According to r2SCAN+rVV10, a surface Zn atom (bonded to 3 O, and to N of the adsorbate; 1.6 Å below the adsorbate-free surface's top heavy atom) beside intact adsorbed HNMe2 on clean a-InGaZnO<sub>4</sub> slab (adsorption density 0.86 nm⁻²) (remark: one small patch, and a learned potential made the glass) has a minimum Zn–O bond length of 1.91 Å, a longest Zn–O bond length of 2.04 Å and an interatomic distance of the Zn-N bond (substrate to adsorbate) of 2.04 Å.

According to transition-state theory on HSE06-D3(BJ)//r2SCAN+rVV10, the etch step (*O)SiF3 + HCl(g) → *OH + SiClF3(g) (HCl breaking the last Si-O back bond; once the site has reacted with 1 HF) on α-quartz SiO<sub>2</sub>(0001) surface with 9.7 F atoms/nm² (periodic slab with a lateral area of 1.44 nm²) (remark: r2SCAN+rVV10 missed its lab check on barriers; a higher saddle may lie on the way) has a log10 of the forward rate per vacant site (s⁻¹) from the gas at a reactant partial pressure of 1 Torr and 25 °C of -23.3, a log10 of the forward rate per vacant site (s⁻¹) from the gas at a reactant partial pressure of 1 Torr and 250 °C of -12.6, a log10 of the forward rate per vacant site (s⁻¹) from the gas at a reactant partial pressure of 1 Torr and 600 °C of -6.8, a log10 of the rate constant in s⁻¹ for reaction from the adsorbed state at 25 °C of -17.4 and a log10 of the rate constant in s⁻¹ for reaction from the adsorbed state at 250 °C of -5.6.